DFT results

Compound; Space group; System; Functional; Remark; Substitution energy [eV]
BiRhF6; #148; platinum on the rhodium site, 1 in 4; mBEEF; doubtful: it includes the strain energy of another functional's geometry; 2.85
stannite Cu2HgGeS4; I-42m; Bi substituting for Cu, 1 in 8; PBEsol; doubtful; 2.74